Calculated properties

r2SCAN+rVV10 gives the reaction O-H* + O-MoO2Cl* → (O)2MoO2* + HCl (later ligand exchange; following O-H* + MoO2Cl2 → O-MoO2Cl* + HCl; the grafted Mo is bonded to one O of the surface) on silicon (100)-(2×1) surface passivated with one OH and one H per dimer, OH groups in a line on one side of the dimer row (surface cell area 1.18 nm²) a change in activation barrier due to zero-point energy of -0.13 eV and a zero-point vibrational energy (ZPVE) correction to the reaction energy for forming the separated products of -0.12 eV.

r2SCAN+rVV10 predicts that the reaction O-SiMe3* + BCl3 → O-BCl2* + SiMe3Cl (inhibitor's displacement; following O-H* + SiMe3(NMe2) → O-SiMe3* + HNMe2; the grafted Si is bonded to one O of the surface) on SiO2(101) surface (α-cristobalite) bearing 4.9 OH/nm² as single silanols (surface cell area 1.63 nm²) has a zero-point vibrational contribution to the activation energy out of the adsorbed precursor state of 0.03 eV, a zero-point energy correction to the transition-state energy relative to the separated reactants of 0.06 eV, a change in zero-point energy on adsorption, before reaction of 0.03 eV and a ΔZPE of reaction (separated reactants → separated products) of 0.00 eV.